[LDA on r²SCAN+rVV10 geometries] freestanding (011)-oriented HfO2 thin film 8 cation layers thick, cut from the ferroelectric orthorhombic Pca2_1 phase, polar axis [001], NH occupying surface O sites at a coverage of 3 per 37 Å² on each face (remark: not checked against measurements; includes the effect of the field from its faces' net charge; rough, as the bare film leaves this phase): energy change from the bare film (per O replaced by NH, taking up NH3 and giving off H2O, negative if favorable) = 1.181 eV
[r²SCAN on r²SCAN+rVV10 geometries] freestanding (011)-oriented Hf0.5Zr0.5O2 thin film 8 cation layers thick, cut from the ferroelectric orthorhombic Pca2_1 phase, polar c axis, layer-by-layer Hf/Zr ordering, 3 adsorbed NH3 per face per 37 Å² surface unit cell (remark: not checked against measurements; includes the effect of the field from its faces' net charge; rough, as the bare film leaves this phase): energy change from the bare film (per NH3 taken up, negative if favorable) = -0.681 eV
[LDA on r²SCAN+rVV10 geometries] freestanding (011)-oriented ZrO2 thin film 8 cation layers thick, cut from the ferroelectric orthorhombic Pca2_1 phase, c as the polar axis, uptake of 4 H2O per surface in a 38 Å² cell (remark: the same calculation in r2SCAN+rVV10 missed its lab check; includes the effect of the field from its faces' net charge; rough, as the bare film leaves this phase): energy change from the bare film (per H2O taken up, negative if favorable) = -1.342 eV